Calculated properties

We ran PET-OMat-S (machine-learned potential) on TiNb3Ni4 [I4mm] and found that its S-wave velocity of the polycrystalline material is 2.657 km/s and its Debye temperature from elastic wave velocities is 365.6 K. When HgTe₃Zn₂ (100) [I4̄m2] (8.8 Å slab) is calculated with HSE06, the theoretical E_gap is 2.0 eV.